Computed values

DFT-r2SCAN predicts that an In atom (neighbours O at 2.05, 2.10, 2.14, 2.16 and 2.58 Å; nearest metal Zn at 3.07 Å; 2.85 Å from the defect) at an O vacancy holding two H (charge +1; as one H on metal and a hydroxyl; the missing O was bonded to 1 In, 1 Ga and 1 Zn; nearest metals Ga at 1.7 Å, Zn at 2.0 Å, Zn at 2.9 Å, In at 3.0 Å and In at 3.6 Å) in low-density amorphous structure of InGaZnO₄ at 5.24 grams per cubic centimetre (remark: not checked against measurements; a learned potential made the glass; this method's Ga and In couplings were 30 to 70% too small in two measured radicals; the isotropic part lacks core polarization) has an isotropic hyperfine interaction with the indium-115 nucleus of 349 MHz, a principal ¹¹⁵In hyperfine coupling constant of least magnitude of 347 MHz, a ¹¹⁵In A-tensor principal value (middle by absolute value) of 348 MHz and a principal ¹¹⁵In hyperfine coupling constant of greatest magnitude of 352 MHz.

LAK on r²SCAN geometries predicts that an In atom (neighbours O at 2.09, 2.10, 2.13, 2.26 and 2.27 Å; nearest metal In at 3.23 Å; 2.27 Å from the defect) at an O vacancy (charge +1; the missing O was bonded to 3 In; nearest metals In at 2.0 Å, In at 2.2 Å, In at 2.3 Å, In at 3.1 Å and In at 3.6 Å) in non-crystalline In–Ga–Zn oxide with [In]:[Ga]:[Zn] = 10:1:1 (remark: not checked against measurements; a learned potential made the glass; it may ionize in a larger cell; the isotropic part lacks core polarization; this form is never the stable one in HSE06) has an isotropic hyperfine interaction with the indium-115 nucleus of 243 MHz, a principal ¹¹⁵In hyperfine coupling constant of least magnitude of 228 MHz, a ¹¹⁵In A-tensor principal value (middle by absolute value) of 230 MHz and a principal ¹¹⁵In hyperfine coupling constant of greatest magnitude of 270 MHz.

LAK on r²SCAN geometries predicts that an In atom (neighbours O at 2.12, 2.16, 2.17, 2.20, 2.21 and 2.23 Å; nearest metal Ga at 2.91 Å; 4.23 Å from the defect) at an O vacancy (charge +1; the missing O was bonded to 1 In and 2 Ga; nearest metals Ga at 1.8 Å, Ga at 2.0 Å, In at 2.3 Å, In at 3.3 Å and Ga at 3.5 Å) in amorphous ternary oxide containing indium and gallium in a mole ratio of 1 to 2 (remark: not checked against measurements; a learned potential made the glass; it may ionize in a larger cell; the isotropic part lacks core polarization; this form is never the stable one in HSE06) has an isotropic hyperfine interaction with the indium-115 nucleus of 120 MHz, a principal ¹¹⁵In hyperfine coupling constant of least magnitude of 117 MHz, a ¹¹⁵In A-tensor principal value (middle by absolute value) of 118 MHz and a principal ¹¹⁵In hyperfine coupling constant of greatest magnitude of 124 MHz.

LAK on r²SCAN geometries predicts that an In atom (neighbours O at 2.09, 2.11, 2.13 and 2.36 Å; nearest metal Ga at 3.09 Å; 1.88 Å from the defect) at an O vacancy (charge +1; the missing O was bonded to 1 In and 2 Ga; nearest metals Ga at 1.8 Å, In at 1.9 Å, Ga at 2.8 Å, Ga at 3.2 Å and Ga at 3.6 Å) in amorphous In-Ga-Zn oxide (In:Ga:Zn = 2:3:1) (remark: not checked against measurements; a learned potential made the glass; the isotropic part lacks core polarization; this form is never the stable one in HSE06) has an isotropic hyperfine interaction with the indium-115 nucleus of 1817 MHz, a principal ¹¹⁵In hyperfine coupling constant of least magnitude of 1748 MHz, a ¹¹⁵In A-tensor principal value (middle by absolute value) of 1752 MHz and a principal ¹¹⁵In hyperfine coupling constant of greatest magnitude of 1950 MHz.

DFT-r2SCAN gives an In atom (neighbours O at 2.08, 2.14, 2.14, 2.18 and 2.24 Å; nearest metal Zn at 2.93 Å; 7.38 Å from the defect) at an O vacancy (charge +1; the missing O was bonded to 1 In and 3 Zn; nearest metals In at 2.2 Å, Zn at 2.4 Å, Zn at 2.5 Å, Zn at 2.6 Å and Zn at 3.3 Å) in amorphous In-Zn oxide (In:Zn = 1:2) (remark: not checked against measurements; a learned potential made the glass; the structure isn't a minimum in HSE06; it may ionize in a larger cell; this method's Ga and In couplings were 30 to 70% too small in two measured radicals; the isotropic part lacks core polarization; this form is never the stable one in HSE06) an isotropic hyperfine interaction with the indium-115 nucleus of 17.2 MHz, a principal ¹¹⁵In hyperfine coupling constant of least magnitude of 16.8 MHz, a ¹¹⁵In A-tensor principal value (middle by absolute value) of 16.9 MHz and a principal ¹¹⁵In hyperfine coupling constant of greatest magnitude of 17.8 MHz.

DFT-r2SCAN predicts that an In atom (neighbours O at 2.13, 2.13, 2.17, 2.17 and 2.21 Å; nearest metal Ga at 3.00 Å; 2.38 Å from the defect) at an O vacancy (charge +1; the missing O was bonded to 2 In and 2 Zn; nearest metals Zn at 1.9 Å, Zn at 2.0 Å, In at 2.4 Å, In at 2.5 Å and Ga at 3.3 Å) in non-crystalline In–Ga–Zn oxide with [In]:[Ga]:[Zn] = 2:1:1 (remark: not checked against measurements; a learned potential made the glass; it may ionize in a larger cell; this method's Ga and In couplings were 30 to 70% too small in two measured radicals; the isotropic part lacks core polarization; this form is never the stable one in HSE06) has an isotropic hyperfine interaction with the indium-115 nucleus of 468 MHz, a principal ¹¹⁵In hyperfine coupling constant of least magnitude of 454 MHz, a ¹¹⁵In A-tensor principal value (middle by absolute value) of 456 MHz and a principal ¹¹⁵In hyperfine coupling constant of greatest magnitude of 494 MHz.

DFT-r2SCAN gives an In atom (neighbours O at 2.10, 2.11, 2.13, 2.16 and 2.18 Å; nearest metal Zn at 3.04 Å; 4.44 Å from the defect) at an O vacancy (charge +1; the missing O was bonded to 2 In and 2 Zn; nearest metals Zn at 1.8 Å, In at 2.2 Å, In at 2.5 Å, Zn at 2.6 Å and Ga at 3.3 Å) in non-crystalline In–Ga–Zn oxide with [In]:[Ga]:[Zn] = 1:1:2 (remark: not checked against measurements; a learned potential made the glass; this method's Ga and In couplings were 30 to 70% too small in two measured radicals; the isotropic part lacks core polarization; this form is never the stable one in HSE06) an isotropic hyperfine interaction with the indium-115 nucleus of 70.7 MHz, a principal ¹¹⁵In hyperfine coupling constant of least magnitude of 69.5 MHz, a ¹¹⁵In A-tensor principal value (middle by absolute value) of 69.7 MHz and a principal ¹¹⁵In hyperfine coupling constant of greatest magnitude of 72.8 MHz.

LAK on r²SCAN geometries predicts that an In atom (neighbours O at 2.08, 2.12, 2.15, 2.20 and 2.23 Å; H at 2.22 Å; nearest metal Zn at 2.93 Å; 2.22 Å from the defect) at interstitial H (charge 0; as H on metal; nearest metals Zn at 1.7 Å, In at 2.2 Å, Zn at 2.3 Å, In at 2.6 Å and Zn at 2.9 Å) in amorphous ternary oxide containing indium and zinc in a mole ratio of 1 to 1 (remark: a learned potential made the glass; the structure isn't a minimum in HSE06; the isotropic part lacks core polarization; this form is never the stable one in HSE06) has an isotropic hyperfine interaction with the indium-115 nucleus of -142 MHz, a principal ¹¹⁵In hyperfine coupling constant of least magnitude of -129 MHz, a ¹¹⁵In A-tensor principal value (middle by absolute value) of -149 MHz and a principal ¹¹⁵In hyperfine coupling constant of greatest magnitude of -150 MHz.

HSE06 on r²SCAN geometries predicts that an In atom (neighbours O at 2.11, 2.11, 2.17, 2.17 and 2.24 Å; nearest metal In at 3.09 Å; 2.2 Å from the defect) at an O vacancy (charge +1; the missing O was bonded to 4 In; nearest metals In at 2.0 Å, In at 2.2 Å, In at 2.3 Å, In at 3.0 Å and Ga at 3.2 Å) in amorphous ternary oxide containing indium and gallium in a mole ratio of 3 to 1 (remark: not checked against measurements; a learned potential made the glass; it may ionize in a larger cell; this method's Ga and In couplings were 30 to 70% too small in two measured radicals; the isotropic part lacks core polarization; this form is never the stable one in HSE06) has an isotropic hyperfine interaction with the indium-115 nucleus of 423 MHz, a principal ¹¹⁵In hyperfine coupling constant of least magnitude of 408 MHz, a ¹¹⁵In A-tensor principal value (middle by absolute value) of 409 MHz and a principal ¹¹⁵In hyperfine coupling constant of greatest magnitude of 453 MHz.

LAK on r²SCAN geometries gives an In atom (neighbours O at 2.08, 2.11, 2.14, 2.15 and 2.23 Å; nearest metal Ga at 3.08 Å; 2.6 Å from the defect) at an O vacancy (charge +1; the missing O was bonded to 3 In and 1 Ga; nearest metals Ga at 1.9 Å, In at 2.3 Å, In at 2.6 Å, In at 2.6 Å and Ga at 3.2 Å) in amorphous In-Ga-Zn oxide (In:Ga:Zn = 1:4:1) (remark: not checked against measurements; a learned potential made the glass; the isotropic part lacks core polarization; this form is never the stable one in HSE06) an isotropic hyperfine interaction with the indium-115 nucleus of 154 MHz, a principal ¹¹⁵In hyperfine coupling constant of least magnitude of 151 MHz, a ¹¹⁵In A-tensor principal value (middle by absolute value) of 153 MHz and a principal ¹¹⁵In hyperfine coupling constant of greatest magnitude of 157 MHz.

DFT-r2SCAN gives an In atom (neighbours O at 2.07, 2.17, 2.17, 2.17 and 2.29 Å; nearest metal Zn at 3.19 Å; 4.63 Å from the defect) at an O vacancy (charge +1; the missing O was bonded to 4 In; nearest metals In at 2.0 Å, In at 2.4 Å, In at 2.6 Å, In at 2.6 Å and Zn at 3.3 Å) in non-crystalline In–Ga–Zn oxide with [In]:[Ga]:[Zn] = 5:1:3 (remark: not checked against measurements; a learned potential made the glass; it may ionize in a larger cell; this method's Ga and In couplings were 30 to 70% too small in two measured radicals; the isotropic part lacks core polarization) an isotropic hyperfine interaction with the indium-115 nucleus of 158 MHz, a principal ¹¹⁵In hyperfine coupling constant of least magnitude of 154 MHz, a ¹¹⁵In A-tensor principal value (middle by absolute value) of 155 MHz and a principal ¹¹⁵In hyperfine coupling constant of greatest magnitude of 165 MHz.

LAK on r²SCAN geometries predicts that an In atom (neighbours O at 2.09, 2.11, 2.12, 2.15 and 2.17 Å; nearest metal In at 3.13 Å; 4.98 Å from the defect) at an O vacancy (charge +1; the missing O was bonded to 1 In and 2 Zn; nearest metals Zn at 1.8 Å, In at 2.0 Å, Zn at 2.3 Å, In at 3.1 Å and In at 3.6 Å) in amorphous ternary oxide containing indium and zinc in a mole ratio of 5 to 1 (remark: not checked against measurements; a learned potential made the glass; it may ionize in a larger cell; the isotropic part lacks core polarization; this form is never the stable one in HSE06) has an isotropic hyperfine interaction with the indium-115 nucleus of 63.7 MHz, a principal ¹¹⁵In hyperfine coupling constant of least magnitude of 60.9 MHz, a ¹¹⁵In A-tensor principal value (middle by absolute value) of 61.3 MHz and a principal ¹¹⁵In hyperfine coupling constant of greatest magnitude of 68.9 MHz.

HSE06 on r²SCAN geometries gives an In atom (neighbours O at 2.05, 2.15, 2.16, 2.17, 2.31 and 2.42 Å; nearest metal Zn at 3.13 Å; 4.06 Å from the defect) at an O vacancy (charge +1; the missing O was bonded to 3 Ga; nearest metals Ga at 1.8 Å, Ga at 1.8 Å, Ga at 2.4 Å, Ga at 3.3 Å and Zn at 3.4 Å) in amorphous In-Ga-Zn oxide (In:Ga:Zn = 1:2:1) (remark: not checked against measurements; a learned potential made the glass; this method's Ga and In couplings were 30 to 70% too small in two measured radicals; the isotropic part lacks core polarization; this form is never the stable one in HSE06) an isotropic hyperfine interaction with the indium-115 nucleus of 18.7 MHz, a principal ¹¹⁵In hyperfine coupling constant of least magnitude of 17.5 MHz, a ¹¹⁵In A-tensor principal value (middle by absolute value) of 18.0 MHz and a principal ¹¹⁵In hyperfine coupling constant of greatest magnitude of 20.6 MHz.

LAK on r²SCAN geometries predicts that an In atom (neighbours O at 2.04, 2.04, 2.13, 2.15 and 2.59 Å; nearest metal In at 3.12 Å; 3.61 Å from the defect) at an O vacancy holding one H (charge 0; as H on metal; the missing O was bonded to 2 In and 1 Zn; nearest metals Zn at 1.8 Å, In at 2.1 Å, In at 2.4 Å, Zn at 2.9 Å and Ga at 3.6 Å) in non-crystalline In–Ga–Zn oxide with [In]:[Ga]:[Zn] = 2:1:2 (remark: not checked against measurements; a learned potential made the glass; the isotropic part lacks core polarization; this form is never the stable one in HSE06) has an isotropic hyperfine interaction with the indium-115 nucleus of -29.8 MHz, a principal ¹¹⁵In hyperfine coupling constant of least magnitude of -28.4 MHz, a ¹¹⁵In A-tensor principal value (middle by absolute value) of -30.1 MHz and a principal ¹¹⁵In hyperfine coupling constant of greatest magnitude of -30.8 MHz.

DFT-r2SCAN gives an In atom (neighbours O at 2.12, 2.14, 2.16 and 2.20 Å; nearest metal Zn at 2.88 Å; 2.07 Å from the defect) with the most spin in its sphere at an O vacancy (charge +1; the missing O was bonded to 1 In and 2 Zn; nearest metals Zn at 1.8 Å, In at 2.1 Å, Zn at 2.5 Å, In at 3.5 Å and In at 3.5 Å) in amorphous ternary oxide containing indium and zinc in a mole ratio of 2 to 1 (remark: not checked against measurements; a learned potential made the glass; this method's Ga and In couplings were 30 to 70% too small in two measured radicals; the isotropic part lacks core polarization; this form is never the stable one in HSE06) an isotropic hyperfine interaction with the indium-115 nucleus of 2287 MHz, a principal ¹¹⁵In hyperfine coupling constant of least magnitude of 2196 MHz, a ¹¹⁵In A-tensor principal value (middle by absolute value) of 2200 MHz and a principal ¹¹⁵In hyperfine coupling constant of greatest magnitude of 2464 MHz.

HSE06 on r²SCAN geometries predicts that an In atom (neighbours O at 1.98, 2.07, 2.11 and 2.11 Å; nearest metal Zn at 3.07 Å; 2.64 Å from the defect) at an O vacancy (charge +1; the missing O was bonded to 1 In, 1 Ga and 2 Zn; nearest metals Ga at 1.6 Å, Zn at 1.8 Å, In at 2.6 Å, Zn at 2.8 Å and Ga at 3.4 Å) in non-crystalline In–Ga–Zn oxide with [In]:[Ga]:[Zn] = 1:3:2 (remark: not checked against measurements; a learned potential made the glass; this method's Ga and In couplings were 30 to 70% too small in two measured radicals; the isotropic part lacks core polarization; this form is never the stable one in HSE06) has an isotropic hyperfine interaction with the indium-115 nucleus of -28.7 MHz, a principal ¹¹⁵In hyperfine coupling constant of least magnitude of -26.2 MHz, a ¹¹⁵In A-tensor principal value (middle by absolute value) of -29.6 MHz and a principal ¹¹⁵In hyperfine coupling constant of greatest magnitude of -30.2 MHz.